Computed values

Compound  Symmetry  Case  Method  Remark  Formation energy per atom [eV atom⁻¹]  experiment
Li2CaNb2O7  Cmcm  -  r2SCAN+rVV10  doubtful: it includes the strain energy of another functional's geometry  -2.88  -
GeBi2Te4  R-3m  -  r2SCAN+rVV10  doubtful: it includes the strain energy of another functional's geometry  -0.20  formation enthalpy -149.8 kJ/mol, or -0.2218 eV/atom (298 K, EMF)
Hf2V2CN3  C2/m  -  PET-MAD-S 1.6 (machine-learned potential)  -  -1.36  -
Mg4ZnCd2O7  Cm  -  DFT (r2SCAN)  -  -2.20  -
germanium(II) fluoride  P41212  -  PET-MAD-S 1.6 (machine-learned potential)  -  -2.19  GeF2 (P212121): formation enthalpy -157.3 kcal/mol (single crystal, 298 K, fluorine bomb calorimetry)
WMoAs2I2  -  2D sheet  revPBE  doubtful: it includes the strain energy of another functional's geometry  0.21  -
ordered Ge0.8Si0.2  Imm2  -  DFT-PBEsol  -  0.01  -
ordered W0.5Mo0.5O3  Pmc21  -  DFT (LDA)  doubtful: it includes the strain energy of another functional's geometry  -2.33  -
chalcopyrite silver selenogallate  I-42d  -  DFT (r2SCAN)  -  -0.54  formation enthalpy -239.4 kJ/mol (298 K, EMF)
Sb6STe8  C2/m  sheet, 1 layer  PET-OMat-S+D3(BJ) (machine-learned potential)  -  -0.07  -
Sb4Se3S3  Pmn21  -  SevenNet-0+D3(BJ) (machine-learned potential)  -  -0.34  -
ordered MgS0.5Te0.5  Pmn21  -  WC  doubtful: it includes the strain energy of another functional's geometry  -1.10  -
WMo3Se2Te6  Pm  -  PET-MAD-S 1.6 (machine-learned potential)  doubtful: it includes the strain energy of another functional's geometry  -0.30  -
KRbY2Cd2As4  Cm  -  PET-MAD-S 1.6 (machine-learned potential)  -  -0.89  -
La2AlRu3  R-3m  -  DFT-PBE  -  -0.30  -
ZrTiN2I2  Pmm2  2D sheet, 1 layer  DFT-PBE  doubtful: it includes the strain energy of another functional's geometry  -1.34  -
Al5In3Ga2As10  Pm  -  DFT (r2SCAN)  -  -0.51  -
yttrium orthoscandate  P3m1  -  MS2  doubtful: it includes the strain energy of another functional's geometry  -3.66  -
ZnMnTe2  P312  -  DFT-PBE  not the ground state  -0.12  -
Ti3VWSi3  P6322  -  PET-MAD-S 1.6 (machine-learned potential)  -  -0.73  -
AgCu  P4/nmm  -  DFT (LDA)  doubtful: it includes the strain energy of another functional's geometry  0.08  -
YGa3O6  R3  -  DFT-PBEsol  -  -2.34  -
Sn2SiGeO8  Immm  -  r2SCAN+rVV10  -  -2.13  -
ordered ZnS0.75Se0.25  P3m1  -  PET-OMat-S (machine-learned potential)  -  -0.78  -